Computed values

compound, case, theory, mean Ge–O_ligand bond distance [angstrom], average germanium–hydroxide bond distance [angstrom], number of hydrogen bonds accepted from the solute by outer-shell water molecules, count of accepted hydrogen bonds from outer-sphere water
[Ge(HO2)(OH)5]²⁻ in aqueous solution, "octahedral, singlet, ligand bound by 1 O, protonated at O; ligand, in any protonation state: peroxide", B3LYP-D4/C-PCM with 12 explicit outer waters, 2.028, 1.899, 3, 10